DFT results

TiZnGa (space group P63/mmc) was studied in PBEsol, where its elastic stiffness constant C<sub>33</sub> equals 203.4 GPa, its elastic stiffness constant C<sub>44</sub> equals 96.29 GPa, its Poisson's ratio ν<sub>H</sub> in the Hill approximation equals 0.216, its v<sub>L</sub> (polycrystal) equals 5.937 km/s, its transverse acoustic velocity v<sub>T</sub> in polycrystalline form equals 3.571 km/s and its θ<sub>D</sub> from elastic constants equals 478.9 K.
Ta4V5 (space group I4/mmm) was studied in r2SCAN, where its elastic stiffness constant C<sub>33</sub> equals 273.2 GPa, its elastic stiffness constant C<sub>44</sub> equals 30.93 GPa, its Poisson's ratio ν<sub>H</sub> in the Hill approximation equals 0.401, its v<sub>L</sub> (polycrystal) equals 4.620 km/s, its transverse acoustic velocity v<sub>T</sub> in polycrystalline form equals 1.880 km/s and its θ<sub>D</sub> from elastic constants equals 254.4 K.